First-principles data

formula & system & functional & remark & result \\
\hline
an isolated pair of neutral O and Ti atoms & lowest electronic state found, relative to the separate atoms & scalar-relativistic r²SCAN & not checked against measurements & interaction energy at a separation of 0.4 Å 787.4 eV; interaction energy at a separation of 0.45 Å 581.9 eV; interaction energy at a separation of 0.5 Å 427.9 eV; interaction energy at a separation of 0.6 Å 227.3 eV \\
isolated neutral Li–Re atom pair & lowest state found, E(AB) − E(A) − E(B) & scalar-relativistic LDA & not checked against measurements; lacks spin-orbit coupling, which matters here & interaction energy at a separation of 0.7 Å 120.2 eV; interaction energy at a separation of 0.8 Å 72.48 eV; interaction energy at a separation of 0.9 Å 43.99 eV; interaction energy at a separation of 1 Å 26.77 eV; interaction energy at a separation of 1.1 Å 16.42 eV; interaction energy at a separation of 1.2 Å 10.28 eV \\